Crystal & Space group & Case & Method & Remark & Heat of formation [eV/atom] & experiment \\
\hline
IrCo4Ag3 & No. 156 & - & PBEsol & - & 0.20 & - \\
Cd3MgS2Te2 & No. 25 & - & PBEsol & - & -0.62 & - \\
CdZnO2 & No. 141 & - & LDA & doubtful: it includes the strain energy of another functional's geometry & -1.46 & - \\
Y2Ru3RhB4C2 & C222 & - & HSE06 & doubtful: it includes the strain energy of another functional's geometry & -0.44 & - \\
SrTiO3 & No. 38 & - & LDA & doubtful & -3.68 & SrTiO3 (Pm-3m): formation enthalpy -1672.4 kJ/mol (298 K) \\
RuAgF6 & No. 163 & - & HSE06 & - & -1.76 & - \\
Nb5Sn3C & No. 193 & - & r2SCAN & - & -0.30 & - \\
HfRhAgSn & F-43m & - & HSE06 & - & -0.51 & - \\
Mn3FeCoGe3 & No. 182 & - & PBEsol & - & -0.12 & - \\
Hg2Ge2TeSe & No. 11 & - & r2SCAN & doubtful: it includes the strain energy of another functional's geometry & -0.01 & - \\
Ti5S6Te4 & P3m1 & - & LDA & doubtful: it includes the strain energy of another functional's geometry & -1.29 & - \\
HfPo & No. 225 & - & PBEsol & - & 0.26 & - \\
Hf2TaNbS8 & No. 156 & - & r2SCAN & doubtful: it includes the strain energy of another functional's geometry & -1.48 & - \\
PdNb2O6 & No. 12 & - & LDA & doubtful: it includes the strain energy of another functional's geometry & -2.23 & - \\
TiWRuCo3 & No. 160 & - & RPA@r2SCAN & doubtful: it includes the strain energy of another functional's geometry & 0.02 & - \\
AcFeO6I & No. 149 & - & r2SCAN & - & -1.75 & - \\
Ag2MoBr6 & No. 148 & - & BEEF-vdW & doubtful: it includes the strain energy of another functional's geometry & -0.59 & - \\
KAt & No. 225 & - & PET-MAD-S 1.6 (machine-learned potential) & - & -1.58 & - \\
Mg2CuGaSe4 & No. 82 & - & HSE06 & - & -1.01 & - \\
Mo2CrRuN4 & P3m1 & P3m1 order with 4% unlike pairs & r2SCAN+rVV10 & - & -0.30 & - \\
CoPS & Pmn21 & - & PET-OMat-S (machine-learned potential) & - & -0.56 & - \\
W2PtAl3 & No. 166 & - & WC & doubtful: it includes the strain energy of another functional's geometry & -0.29 & - \\
Ti3TaMn4 & C2/m & - & PET-OMat-S (machine-learned potential) & - & -0.30 & - \\
TlLiHgTe2 & No. 119 & - & PET-MAD-S 1.6 (machine-learned potential) & - & -0.53 & - \\
Cu8In3Sn & No. 160 & - & PET-MAD-S 1.6 (machine-learned potential) & - & 0.02 & - \\
Sc4TeS2 & No. 63 & - & SevenNet-0 (machine-learned potential) & - & -1.41 & - \\
GeBi2S2Te2 & Imm2 & - & PET-OMAD-S (machine-learned potential) & - & -0.15 & - \\
Ti6CSb & No. 148 & - & optB88-vdW & doubtful: it includes the strain energy of another functional's geometry & -0.42 & - \\
ScIr2Ga4 & No. 166 & - & MACE-MPA-0 (machine-learned potential) & - & -0.63 & - \\
CsKNa2Mg4P4 & No. 107 & - & N12 & - & -0.45 & - \\
Bi2InSbTe6 & No. 6 & - & rVV10 & - & -0.20 & - \\
Ti3Ni4 & No. 139 & - & AM05 & doubtful: it includes the strain energy of another functional's geometry & -0.35 & - \\